DFT results

[PBEsol+DMFT at 600 K] BaFe₂O₄ (barium monoferrite) (Ima2, No. 46), double counting: following, kelvin: 600: magnetic ions' share of the states at the poorer edge of the gap by DMFT, taken as 0 if there is no gap or a wide band sets it = 41 %
[PBE] CdMg₂P₂ (P3m1, No. 156): formation energy = -0.5 eV per atom
[r2SCAN with independent particles and HSE06's gap] K₂PbNi₂C₄N₄ (Fmm2, No. 42), gap: HSE06, wavelength: 589, thickness: 500: electronic permittivity by independent particles = 15.04
[HSE06] Al₂BeSiAs₄ (I4̄2m, No. 121): computed least direct gap = 1.79 eV